Simulation summary

We ran HSE06 on r2SCAN geometries on an O atom (bonded to 2 In and 1 Ga; 3.90 Å from the defect) at an O vacancy (charge 0; the missing O was bonded to 2 Ga and 1 Zn; nearest metals Zn at 1.4 Å, Ga at 1.6 Å, Ga at 2.6 Å, Ga at 3.2 Å and Zn at 3.5 Å) in melt-quenched amorphous InGaZnO$_4$ (quench rate 3 K/ps) (remark: such values missed their lab check; a learned potential made the glass) and found that its electric quadrupole coupling constant C_Q of the O-17 nucleus is 6.01 MHz.